| compound | space group | case | functional | remark | result |
|---|---|---|---|---|---|
| tetragonal HfVO₄ | P4̄m2 | - | PBE | without LO-TO splitting | highest optical phonon frequency at Γ 683 cm^-1 |
| tetragonal WPt₃ | I4/mmm | biaxially strained by -1.5% in the (001) plane | EAM (force field) | - | lowest optical phonon frequency at Γ (imaginary shown as negative) 85.69 cm^-1 |
| rhombohedral CuAl₅ | R3̄c | - | EAM (force field) | - | elastic stiffness c44 27.40 GPa |
| rhombohedral Cs₂Ni₃ZrF₁₂ | R3̄m | - | PBE+U | - | formation energy -3.02 eV atom⁻¹ |
| CoAg2Al5 | P-3m1 | - | PBE | - | a-axis length 2.866 Å; c 17.63 Å; D_calc 5.422 g cm⁻³; average nearest-neighbor distance 2.699 Å; shortest Al–X distance (X in the first shell) 2.442 Å; d_max from Al to its first coordination shell 2.889 Å |
| Ta3NbC2 | Pm | - | SCAN | - | average DOS within approximately ±0.4 eV of the Fermi level 0.280 states/eV per atom |
| cubic Be₂HfCo | Fm3̄m | - | LDA | doubtful | lowest optical phonon frequency at Γ (imaginary shown as negative) 171.7 cm^-1 |
| tetragonal ScAlN₂ | P4/mmm | biaxially strained by +3% in the (100) plane | PBE | - | electron effective mass 0.25 mₑ |
| hexagonal BiNbC₂ | P6₃mc | - | PBE+D3(BJ) | doubtful | harmonic mean of the directional hole effective masses 0.356 mₑ |
| rhombohedral YAgOSe | R3m | at the lattice parameters of YAgOTe | PBE | doubtful: so small a gap may close between the k-points | calculated band gap E_g 0.09 eV |
| GeTe | - | sheet | WC | - | conduction band minimum below the vacuum level 3.49 eV |
| orthorhombic TiSiO₄ | Cmmm | - | LDA | - | harmonic mean of the directional hole effective masses 1.769 mₑ |